DFT results

At the transition-state theory on rev-vdW-DF2//r²SCAN+rVV10 level, the reaction [C2H6N]* + Mo(CO)6 → [C2H6N]Mo(CO)5* + CO at a full inhibitor layer of bis(dimethylamino)dimethylsilane (bound by SiMe2(NMe2)2 → SiC4H12N* + C2H6N*; 1.1 per nm²) on bare TiN(100) (1.78 nm² cell, gas at 10 Pa) (remark: not checked against measurements; an unconfirmed saddle; other bonds change too; with estimated vibrations) shows a log10 of the net rate per site in s⁻¹, ignoring competing reactions (150 °C) of -23.3, a log10 of the net rate per site in s⁻¹, ignoring competing reactions (250 °C) of -19.4 and a log10 of the net rate per site in s⁻¹, ignoring competing reactions (350 °C) of -16.7.

According to transition-state theory on HSE06-D3(BJ)//r²SCAN+rVV10, the reaction Hf(NO3)4 → Hf(NO3)3* + NO3* at a full inhibitor layer of (dimethylamino)trimethylsilane (bound by SiMe3(NMe2) + H* → SiC3H9* + C2H7N; 2.5 per nm²) on a-HfO2 slab with 6.7 surface OH per nm² (1.19 nm² cell, gas at 10 Pa) (remark: not checked against measurements; from a constrained structure, not a true saddle; one patch of a glass that a learned potential made; the top may be a constrained point on the way into the layer; the top of the way in, as none of the reaction's own was located; with estimated vibrations) has a Arrhenius activation energy of the reaction from the adsorbed state (250 °C) of 0.68 eV, a log10 of the rate constant of the reaction from the adsorbed state in s⁻¹ (250 °C) of 3.5, a log10 of the reverse rate constant in s⁻¹ (250 °C) of 4.7 and a log10 of the forward rate per site in s⁻¹, ignoring the reverse reaction (250 °C) of -4.5.

According to transition-state theory on HSE06-D3(BJ)//r²SCAN+rVV10, the reaction C10H23OSi* + H* → C10H24OSi at a full inhibitor layer of (dimethylamino)dimethyl(octyl)silane (bound by SiMe2(nOct)(NMe2) + H* → SiC10H23* + C2H7N; 2.8 per nm²) on a-SiO2 slab with 4.1 surface OH per nm² (1.45 nm² cell) (remark: r2SCAN+rVV10 missed its lab check on layers' densities and losses; a higher saddle may lie on the way; an unconfirmed saddle; one patch of a glass that a learned potential made; the loss may only thin the layer; the slab has a lower form; with estimated vibrations) has a log10 of the net rate per site in s⁻¹, ignoring competing reactions (150 °C) of -15.1, a log10 of the net rate per site in s⁻¹, ignoring competing reactions (250 °C) of -8.3, a log10 of the net rate per site in s⁻¹, ignoring competing reactions (350 °C) of -3.7 and a log10 of the net rate per site in s⁻¹, ignoring competing reactions (450 °C) of -0.5.

At the HSE06-D3(BJ)//r²SCAN+rVV10 level, the reaction O-H* + SiHCl3 → O-SiHCl2* + HCl on a-Al2O3 slab with 7.2 surface OH per nm² (1.11 nm² cell) (remark: r2SCAN+rVV10 missed its lab check on barriers; a lower path may exist; an adduct forms first, over the path's highest saddle; one patch of a glass that a learned potential made; the slab has a lower form) shows a transition-state energy of an earlier step on adsorption (relative to the separated reactants) of -0.48 eV.

According to rev-vdW-DF2//r²SCAN+rVV10, the reaction RuO4 → RuO3* + O* at a full inhibitor layer of 1-octanethiol (bound by OctSH → C8H17S* + ½ H2; 5.7 per nm²) on bare Ru(0001) (1.57 nm² cell) (remark: not checked against measurements; other bonds change too; the inhibitors move aside, over an unknown barrier) has a reaction energy (from the separated reactants to the adsorbed products) of -2.71 eV.

According to rev-vdW-DF2//r²SCAN+rVV10, Mo(CO)6 adsorbed on (2×1)-O/W(110) with 1/2 ML of O at 3-fold sites (1.13 nm² cell) (remark: not checked against measurements; a bond of the adsorbed molecule is much longer than in the gas) has a molecular adsorption energy (negative if bound) of -0.73 eV.

At the transition-state theory on rev-vdW-DF2//r²SCAN+rVV10 level, the reaction HfCp(NMe2)3 → Hf(C5H5)(NMe2)2* + NMe2* (HfCp(NMe2)3 = (cyclopentadienyl)tris(dimethylamido)hafnium) at a full inhibitor layer of (dimethylamino)dimethyl(octyl)silane (bound by SiMe2(nOct)(NMe2) → SiC12H28N* + ½ H2; 1.3 per nm²) on clean Cu(111) surface (1.48 nm² cell, gas at 10 Pa) (remark: not checked against measurements; an unconfirmed saddle; with estimated vibrations) shows a log10 of the rate constant of the reaction from the adsorbed state in s⁻¹ (250 °C) of -13.7.

According to r²SCAN+rVV10, the reaction Ru(chd)(CO)2* + H2 → RuH(CO)2(chd·H)* on AlN(0001), with NH2 on three in four of the top Al atoms and NH3 on the rest, carrying the product of Ru(chd)(CO)3 → Ru(chd)(CO)2* + CO (1.00 nm² cell) (remark: the polar slab has an unscreened field; the surface rearranged as it relaxed) has a length of the new H-C bond in the product of 1.16 Å and a length of the new Ru-H bond in the product of 1.66 Å.